Calculated properties

When the mean spectrum of 8 random O atoms in underdense amorphous InGaZnO4 of density 5.24 g/cm³ (quenched structure 5, no defects, broadening of 1 eV, energy axis shifted so the ZnO peak matches experiment) is calculated with r2SCAN with a full core hole (remark: not checked against measurements; a learned potential made the glass), the O K-edge XANES peak cross-section (only peak) is 0.94 Mb. When an O atom (bonded to 1 In and 2 Ga; 3.19 Å from the defect) at interstitial H (charge -1; as a hydroxyl; nearest metals Ga at 2.5 Å, In at 2.7 Å, Ga at 2.8 Å, Ga at 3.0 Å and In at 3.1 Å) in In-Ga-O in the amorphous phase (In:Ga at. ratio 1:2) is calculated with r²SCAN (remark: not checked against measurements; a learned potential made the glass; metals trap two of the electrons, and in HSE06 such forms are almost never as stable as charge +1; without the cell's charged background, about 0.2 eV higher per unit of positive charge; with the core hole its sign may differ), the initial-state ΔBE(O 1s) vs. the O mean in the defect-free film is -0.70 eV and the ΔEB(O 1s, initial state) with respect to the same site in the defect-free cell is 0.00 eV. We ran r2SCAN+rVV10 on the band of the antisymmetric C-H stretch of CH3 bonded to In (2 modes per cell) at the reacting site after the step InMe3 → InMe2* + Me* on bare Mo(110) (1.1 nm² cell) (remark: not checked against measurements; the product may have lower forms) and found that its out-of-plane IR intensity per cell is 0.4 km/mol. We ran PBEsol on r2SCAN geometries on a Fe-for-Ru substitution in ruthenium monosilicide (space group Pm-3m) (chemical potentials bounded by the elemental phases or spontaneous vacancy formation, competing compounds not considered) (remark: not checked against measurements) and found that its solution energy of Fe under Ru-rich conditions, relative to bulk Fe is 0.00 eV and its solution energy of Fe under Si-rich conditions, relative to bulk Fe is -0.92 eV. When the 48 Ga atoms in amorphous 1:4:1 indium-gallium-zinc oxide (defect-free, melt-quenched sample 4) is calculated with LAK on r2SCAN geometries (remark: such values missed their lab check; a learned potential made the glass), the mean abs(C_Q) of Ga-71 over all sites is 15.9 MHz, the mean gallium-71 quadrupolar coupling magnitude C_Q for the 27 atoms with 4 oxygen nearest neighbours is 16.5 MHz and the mean gallium-71 quadrupolar coupling magnitude C_Q for the 19 atoms with 5 oxygen nearest neighbours is 15.2 MHz. When a surface Zn atom (bonded to 3 O, and to Cl of the adsorbate; 0.1 Å below the adsorbate-free surface's top heavy atom) beside the adsorbed product of the step TiCl3* → TiCl2* + Cl* (earlier: TiCl4 dissociates at its bond to Cl) on clean wurtzite ZnO(10-10) (at a coverage of 0.75/nm²) is calculated with r2SCAN ΔSCF on r2SCAN+rVV10 geometries (remark: its lab check passed, but had no case like this; the product may have lower forms), the zinc 2p3/2 core-electron binding energy shift (ΔCEBE) from the same level in the substrate is 0.98 eV, the initial-state contribution to the substrate-referenced zinc 2p3/2 binding-energy shift is 0.92 eV and the final-state relaxation term in BE(Zn 2p3/2) − BE(substrate Zn 2p3/2) is 0.06 eV. When a shorted capacitor of polar (Pca21) Hf0.5Zr0.5O2 (001) between W(110) electrodes (8 cation planes thick, ordered alloy, bcc W strained to fit the film, abrupt single-domain model, polarization counted from cubic fluorite, with Ru in place of the metal of the electrode's first plane at its top interface) is calculated with r2SCAN+rVV10 (remark: not checked against measurements; an electrode reconstructed; such voltages were far off in lab checks, mostly with the wrong sign), the V_built-in (top-electrode minus bottom-electrode electron barrier, zero electric displacement) is 0.35 V. When the NH3-assisted reaction of H2O with Si(SiH3)2(OH)-H (Si cluster model) that breaks the Si–H bond in aqueous solution (3 additional explicit water molecules, 1 M etchant, associative pathway, not the lowest path found) is calculated with PBE0-D3(BJ)/SMD//B3LYP-D4 (remark: this method missed its lab check), the Gibbs free energy barrier at 25 °C (largest rise from the reactants or any preceding minimum) is 64.3 kJ/mol. We ran PBEsol + non-self-consistent spin-orbit coupling on rescaled r2SCAN geometries on a free-standing (111) slab, 0.64 nm thick, of tantalum(III) nitride (space group Fm-3m) (5-atomic-layer slab, Ta termination on both surfaces, 300 K, current ∥ [10-1]) (remark: not checked against measurements) and found that its ballistic conductance per unit width at E − EF = -0.2 eV is 4.75 G₀/nm, its ballistic conductance per unit width at E − EF = -0.1 eV is 4.36 G₀/nm, its ballistic conductance per unit width at E − EF = +0.1 eV is 6.58 G₀/nm and its ballistic conductance per unit width at E − EF = +0.2 eV is 7.41 G₀/nm. We ran optB86b-vdW on r2SCAN geometries on a Pd-for-Al substitution in Mo3Al (space group Pm-3n) (remark: not checked against measurements) and found that its solution energy of Pd relative to bulk Pd and bulk Al is 1.25 eV. When the C–Cl complex (C_{S}–Cl_{S}) in molybdenite (moly disulfide) (space group P6_3/mmc) (2H polytype, lattice parameters from experiment, C3v defect in the +1 charge state) is calculated with RPBE, the average C–Mo bond length over 3 bonds to the defect C is 2.018 Å. When the reaction AlH(Me-amd)* → Al(Me-amd)* + H* on Cu(111) (Me-amd: N,N'-dimethylacetamidinate) is calculated with RPBE//rev-vdW-DF2, the activation energy from the adsorbed reactant is 0.01 eV.